crystal	symmetry	case	method	remark	result
tetragonal Ge1 Nb1 P1	P4/nmm, tetragonal	-	revTPSS	-	calculated band gap 0.00 eV
hexagonal C1 Ta1 Ti2	P63/mmc, hexagonal	-	HSE	-	calculated band gap 0.00 eV
monoclinic Ga1 Nb1 O4	C2/m, monoclinic	+0.75% biaxial strain in the (001) plane	r²SCAN	-	energy relative to the unstrained cell 1.523 meV/atom; mean in-plane stress, positive in tension 2.624 GPa
monoclinic As2 Ba1	C2/c, monoclinic	-	r2SCAN+rVV10	doubtful: it includes the strain energy of another functional's geometry	energy of formation -0.93 eV/atom
monoclinic Cd1 Cl1 I1 Mg1 O2 Pb1	Cm, monoclinic	-	RS-DDH	-	calculated smallest direct gap 4.336 eV
ScCuSe2	P-421m	-	GGA-PBEsol	-	elastic Debye temperature 315.7 K
MgH2CdO2Cl2	P3m1	-	HSE	-	volume 14.4 Å³/atom
BaIn2O2	I41/amd	-	HSE	-	volume 23.8 Å³/atom
GaPTe2Se2	P1	-	r²SCAN	-	energy of formation -0.21 eV/atom
orthorhombic N2 Ru1 Ta1	Pmma, orthorhombic	-	GGA-PBEsol	-	volume 10.0 Å³/atom
rhombohedral Cs2 O3 Sn2	R-3m, rhombohedral	-	DFT-LDA	-	bulk modulus 30 GPa
cubic Cu4 Mg1 Sc1	F-43m, cubic	-2% uniaxial strain along [111]	GGA-PBEsol	-	calculated band gap 0.00 eV
alpha-Ti	-	+4.5% shear strain between [11-20] and [1-100]	r²SCAN	-	lowest optical phonon at the zone centre (negative if imaginary) 142.8 cm⁻¹
Li2SnI6	R-3	-	RS-DDH	-	calculated smallest direct gap 2.461 eV
KGaSiSeS3	P1	-	SevenNet-l3i5 (machine-learned potential)	-	lowest optical phonon at the zone centre (negative if imaginary) 47.78 cm⁻¹
cubic Mn2RuSn	F-43m, cubic	-	SCAN	-	net moment 2.00 μB/atom
tetragonal Mg1 O5 Sr4	I4/mmm, tetragonal	-	r²SCAN	-	lowest optical phonon at the zone centre (negative if imaginary) -234.9 cm⁻¹; mean electronic relative permittivity 3.522; long-wavelength refractive index (mean over directions) 1.877; birefringence (extraordinary less ordinary index) -0.002
trigonal Cl6 Mg1 Sb1 Tl1	P312, trigonal	-	HSE	-	calculated band gap 4.00 eV
rhombohedral Al1 O3 Ti1	R-3, rhombohedral	-	r²SCAN	-	lowest optical phonon at the zone centre (negative if imaginary) -573.8 cm⁻¹
tetragonal Al2 Ga1 N3	P4/nmm, tetragonal	-	r²SCAN	-	volume 8.6 Å³/atom
Ag2HfBr5Cl	Cm	-	rVV10	doubtful	mean electron mass 0.61 m_e
trigonal Au3 Cs1 Te2	P-3m1, trigonal	-	MACE-MPA-0 (machine-learned potential)	doubtful: it relaxed to a cell whose proportions differ from the given one's by over 8%	bulk modulus 12 GPa
tetragonal Rh2 Sn1 Y1	I4/mmm, tetragonal	-	GGA-PBEsol	-	calculated band gap 0.00 eV
orthorhombic Ca1 Cu1 Ir1 La1	Amm2, orthorhombic	-	HSE	-	density of states within about 0.2 eV of the Fermi level 0.472 states/eV per atom; mean Fermi velocity 4.880 10⁵ m/s; shear modulus (Hill average) 28.46 GPa; Young's modulus (Hill average) 74.03 GPa; Poisson's ratio (Hill average) 0.301; longitudinal speed of sound in a polycrystal 3.631 km/s
orthorhombic ordered Mg0.25Hg0.75Se0.75Te0.25	Pmm2, orthorhombic	-	TPSS	-	energy of formation -0.44 eV/atom
Cd2Zn3S3Se2	Imm2	+3% biaxial strain in the (010) plane, other dimensions held	GGA-PBEsol	-	mean in-plane stress, positive in tension 4.018 GPa
tetragonal Ni4 Pt1	I4/m, tetragonal	-	HSE	doubtful: it relaxed to a cell whose proportions differ from the given one's by over 8%	density of states within about 0.4 eV of the Fermi level 0.393 states/eV per atom; spin polarisation near the Fermi level -42.75 %; largest spin moment on one atom 0.988 μB
tetragonal Bi1 Cu1 O1 Se1	P4/nmm, tetragonal	at 3 GPa	GGA-PBEsol	-	change in volume -3.140 %
tetragonal V5 W2 Zr1	I4/mmm, tetragonal	-	GGA-PBEsol	without LO-TO splitting	top optical phonon 280 cm-1
LaAg3Si2	Cmmm	-	SOGGA	-	density of states within about 0.2 eV of the Fermi level 0.350 states/eV per atom
R-Nb2O5	-	+2% uniaxial strain along [010]	DFT-LDA	-	energy relative to the unstrained cell 3.823 meV/atom; uniaxial stress, positive in tension 4.551 GPa
monoclinic As4 S5	P21, monoclinic	-	rVV10	-	hole mass (harmonic mean over directions) 1.153 m_e; shear modulus (Hill average) 7.19 GPa; Young's modulus (Hill average) 18.23 GPa; Poisson's ratio (Hill average) 0.268